| compound | symmetry | method | remark | result |
|---|---|---|---|---|
| MgZnGa2AlAs3S2 (11-26) | R3m | r2SCAN | may be polar | surface energy 0.92 J/m2 |
| KTa20Te10 | I4/m | r2SCAN | - | G 19 GPa; Young's modulus E 48 GPa |
| Sr3RuSb3 | C2/m | r2SCAN | - | volume per atom 33.7 Å³ per atom |
| YFe4Ga8 | I4/mmm | r2SCAN | the magnetic order is undecided | total magnetic moment per atom 0.00 μB per atom |
| LiMnF3 | R3c | r2SCAN+U | - | largest atomic magnetic moment 4.23 μ_B; magnetization 0.00 T; ferromagnetic stabilization energy relative to the lowest competing magnetic order -15 meV per magnetic atom |
| CaOs2O6 | Pnma | r2SCANh | - | largest atomic magnetic moment 1.16 μ_B; magnetization 0.00 T |
| Rb3K4Mg8Ga8(NO)F48·H2O (100) | P1 | r2SCAN | - | surface energy 0.63 J/m2 |
| BaCr2RuO6 | Pnma | r2SCAN+U | - | computed band gap E_g 0.39 eV |
| AgSbTe | P-1 | r2SCAN+rVV10 | - | decomposition energy (negative if stable) 61 meV atom⁻¹ |
| AgFe4F14 | P21/c | r2SCAN+U | - | ρ 4.23 g/cm³; decomposition energy (negative if stable) 49 meV atom⁻¹ |
| ScAlZrSe5 | C2/m | r2SCAN+rVV10 | - | formation energy per atom -1.48 eV per atom |
| BiTa2S7 | P21/m | PET-MAD, harmonic, on a structure that the potential relaxed and DFT didn't | - | MLIP-predicted lowest ω_opt(Γ) (< 0 if imaginary) 25 1/cm; ω_max(Γ) (MLIP, no LO-TO splitting) 557 1/cm; lowest vibrational wavenumber among modes that double the unit cell (machine-learned force field, negative when imaginary) 14 1/cm; largest imaginary phonon frequency from a machine-learning potential (given as negative, 0 if none) 0 1/cm; maximum phonon frequency (machine-learning potential) 558 1/cm; first moment of the normalised phonon DOS from a machine-learned potential 209 1/cm |
| Ti4V2CrSn | Pmmm | a learned potential, on a structure that the potential relaxed and DFT didn't | - | MLIP-relaxed volume (no DFT relaxation) 16.06 Å³ per atom; MLFF formation energy E_form of the MLFF-optimised structure without DFT re-optimisation -0.012 eV per atom; machine-learned force field energy above the hull of competing phases (MLFF-optimised geometry, not optimised by DFT) 166 meV atom⁻¹ |
| CaPd5C3 | P3 | r2SCAN | - | formation energy per atom -0.18 eV per atom |
| Ba2Sr4ReTc5O18 | I4/mmm | HSE06 | - | largest atomic magnetic moment 1.57 μ_B; magnetization 0.00 T |
| Sc2MnAlBi | P2/m | r2SCAN+rVV10 | - | formation energy per atom -0.42 eV per atom |